Calculated properties

[r²SCAN with half a core hole] amorphous In2O3, O atom (neighbours In at 2.20 Å (which has 6 O), In at 2.21 Å (6 O), In at 2.23 Å (6 O), In at 2.31 Å (6 O)), defect-free, quenched sample 6, 1 eV broadening, energy scale calibrated to ZnO's measured peak (remark: such values missed their lab check; a learned potential made the glass): onset of the O K-edge absorption (where the cross-section reaches 0.25 Mb) = 531.15 eV, centroid of the O K-edge absorption (over 528 to 548 eV) = 538.23 eV, peak energy of the O K-edge absorption (1st of 3 peaks) = 533.7 eV, peak energy of the O K-edge absorption (2nd of 3 peaks) = 538.4 eV, peak energy of the O K-edge absorption (3rd of 3 peaks) = 544.2 eV
[RPBE//rev-vdW-DF2] reaction Co(CO)3(NO)(g) + 2 SiH4(g) → CoSi2(s) + 3 CO(g) + 3 H2(g) + 1/2 N2(g) + H2O(g) (remark: this method missed its lab check, putting depositions too far uphill): electronic reaction energy = -1.02 eV, reaction free energy with each gas at 1 bar (200 °C) = -3.76 eV, reaction free energy with each gas at 1 bar (300 °C) = -4.30 eV, reaction free energy with each gas at 1 bar (400 °C) = -4.85 eV
[rev-vdW-DF2] splitting of surface-bound CH3CH(CH3)O into surface-bound CH3CH(CH2)O and one hydrogen adatom on the silicon/titanium-terminated (131) face of C54 TiSi2 (a-axis shortest, c-axis longest) (remark: not checked against measurements): reaction energy (each species adsorbed separately) = 0.16 eV
[RPBE ΔSCF on r²SCAN+rVV10 geometries] bare Rh(111), surface Rh atom (bonded to 9 Rh, and to Cl of the adsorbate; 0.1 Å above the adsorbate-free surface's top heavy atom; one of 2 alike) beside intact adsorbed GaCl3, coverage 1.01 per nm² (remark: its lab check passed, but had no case like this; at best metastable, as a reacted form is lower): core-level Rh 3d5/2 binding energy (from the Fermi level, calibrated to one measured line) = 307.01 eV, core-level Rh 3d5/2 binding-energy shift (relative to the substrate's own line) = -0.21 eV
[PBEsol ΔSCF on r²SCAN+rVV10 geometries] bare (0001)-oriented β-Si3N4 surface, C atom (in C8H12Pt; bonded to 3 H and Pt; C-Pt 2.05 Å) of reacted Pt(MeCp)Me3 (split into C9H15Pt (on N and Si) and H (on N)), areal coverage of 0.67 per square nanometer (remark: not checked against measurements; the surface is metastable, as it has a lower form; other products may be lower): core-level C 1s binding-energy shift (relative to C bonded to 3 H and Pt in gaseous Pt(MeCp)Me3) = 0.30 eV
[r2SCAN] rhombohedral perovskite AlLaO3, complex of Ca substituting for La and N substituting for O (CaLa–NO), most stable configuration of each charge state (remark: not checked against measurements): transition level above valence band (+3/+2) = 0.57 eV
[r²SCAN on HSE06 geometries] ordered Hf0.5Zr0.5O2 (Pc), complex of Sr substituting for Hf and Y substituting for Hf (SrHf–YHf), polar orthorhombic phase, Hf and Zr in alternate (001) planes, charge 0, spin 1/2, about C1 symmetry, nucleus: Y with 8 O at 2.11 to 2.53 Å, part of the defect, 4.35 Å from the atom with the most spin (remark: a lower, rearranged state exists): net spin on the atom (in its Voronoi cell) = 0.001 electrons
[r²SCAN+rVV10] slab of Si(111) whose top-layer atoms are each capped with one H, etch step (*Si)3Si• + C2F6(g) → (*Si)3SiF + CF3(CF2)(g) (the dangling bond taking F from C2F6), 1.15 nm² surface cell (remark: its k-points omit Γ, so the gap may be too wide): lowest unoccupied level of the slab (after the step, with any gaseous product gone, relative to vacuum) = -3.83 eV